DFT results

Hf2SnGeO8 (Immm)
functional: SevenNet-l3i5+D3(BJ) (machine-learned potential)
lowest zone-center optical phonon frequency (negative if imaginary): 67.25 cm⁻¹

CdCl2 (R-3m), +3% biaxial strain in the (0001) plane
functional: PBE+D3(BJ)
lowest zone-center optical phonon frequency (negative if imaginary): 126.2 cm⁻¹
one-third of the trace of the high-frequency dielectric tensor: 3.466
isotropically averaged refractive index n(λ → ∞): 1.862
birefringence (ne − no): -0.183
observed: unstrained CdCl2 (R-3m): refractive index = 1.85 (at 589 nm, middle principal value)

ordered MgS0.5Se0.5 (No. 166), (11-20) biaxial strain, ε = -1.2%
functional: PET-OMat-S (machine-learned potential)
lowest zone-center optical phonon frequency (negative if imaginary): 130.3 cm⁻¹

Cl1 Na1 O6 Sr2 (No. 225)
functional: MACE-MPA-0 (machine-learned potential)
lowest zone-center optical phonon frequency (negative if imaginary): -128.2 cm⁻¹

FeSi-type CoSi, (001) biaxial strain, ε = -3%
functional: DFT (PBEsol)
lowest zone-center optical phonon frequency (negative if imaginary): 203.0 cm⁻¹

ordered Si0.5Ge0.5 (No. 160), (0001) biaxial strain, ε = +0.5%
functional: DFT (PBEsol)
lowest zone-center optical phonon frequency (negative if imaginary): 83.44 cm⁻¹

Mg1 Se1 Te1 Zn1 (No. 25)
functional: DFT (PBEsol)
lowest zone-center optical phonon frequency (negative if imaginary): 53.41 cm⁻¹

Ag1 Zr3 (No. 221), -1.5% equibiaxial strain in (001), other strain components zero
functional: r2SCAN meta-GGA
lowest zone-center optical phonon frequency (negative if imaginary): 101.8 cm⁻¹